First-principles data

compound & system & theory & remark & result \\
\hline
the reaction CH2NC(CH3)NC* + O* → CHNC(CH3)NC* + OH* on Ru(10-15) & - & RPBE//rev-vdW-DF2 & - & E$_{TS}$ − E$_{IS}$, with the reactants adsorbed separately as the initial state 1.78 eV \\
gaseous TiI2 & name: titanium diiodide & ωB97M-V//ωB97X-D3(BJ) & not checked against measurements; a ground state's spin is unsure; probably a little low, as the bonds to iodine come out too short & VDE of the anion 1.75 eV \\